When one Xe atom in standard-density a-SiO₂ network prepared by the bond-switch technique is calculated with transition-state theory on r²SCAN on r²SCAN+rVV10 geometries (remark: not checked against measurements; the glass is a bond-switching model; uncertain by an order of magnitude or more; a real film may be far more permeable), the log10 of the permeability in mol/(m s Pa) (dilute gas, 25 °C, median over 5 cells) is -63.5, the log10 of the permeability in mol/(m s Pa) (dilute gas, 200 °C, median over 5 cells) is -45.4, the log10 of the permeability in mol/(m s Pa) (dilute gas, 400 °C, median over 5 cells) is -36.2 and the log10 of the permeability in mol/(m s Pa) (dilute gas, 900 °C, median over 5 cells) is -26.9.

When one H2 molecule in CaMgSi₂O₆ (amorphous) (at one cell's bottleneck, in a ring of 1 Mg, 4 Si and 5 O atoms, centred 1.88 Å from the nearest atom of the undisturbed glass, closest contact H to Mg 1.98 Å) is calculated with transition-state theory on r²SCAN+rVV10 (remark: not checked against measurements; a learned potential made the glass; bonds of the glass change; a lower path may be missing; uncertain by an order of magnitude or more; a real film may be far more permeable), the log10 of the permeability in mol/(m s Pa) (that cell's, dilute gas, 25 °C) is -33.0, the log10 of the permeability in mol/(m s Pa) (that cell's, dilute gas, 200 °C) is -25.9, the log10 of the permeability in mol/(m s Pa) (that cell's, dilute gas, 400 °C) is -22.3 and the log10 of the permeability in mol/(m s Pa) (that cell's, dilute gas, 900 °C) is -18.7.

When one NH3 molecule in GeS₂ (amorphous) (at the bottleneck of one simulation cell, centered 2.59 Å from the nearest atom of the unperturbed glass, shortest guest–host contact H···S 2.41 Å) is calculated with transition-state theory on r²SCAN+rVV10 (remark: not checked against measurements; a learned potential made the glass; may hold only below about 10^-7 Pa; one of the path's saddles is unconfirmed, so the barrier may be too low; a lower path may be missing; uncertain by an order of magnitude or more; a real film may be far more permeable), the log10 of the permeability in mol/(m s Pa) (that cell's, dilute gas, 25 °C) is -17.2.

When one triplet O2 molecule in Ga₂O₃ (amorphous) is calculated with transition-state theory on PBE0-D3(BJ) on r²SCAN+rVV10 geometries (remark: not checked against measurements; a learned potential made the glass; the search can miss sites where the gas takes an electron or reacts; uncertain by an order of magnitude or more; a real film may be far more permeable; in some cells the gas only turns or shifts at the saddle, or the gas is partly an ion, which semilocal DFT favours, or some of the gas's spin passes to the glass, or the barrier is only a lower bound for its path, or a lower path may be missing), the log10 of the permeability in mol/(m s Pa) (dilute gas, 25 °C, median over 5 cells) is -78.5, the log10 of the permeability in mol/(m s Pa) (dilute gas, 200 °C, median over 5 cells) is -55.4 and the log10 of the permeability in mol/(m s Pa) (dilute gas, 400 °C, median over 5 cells) is -43.6.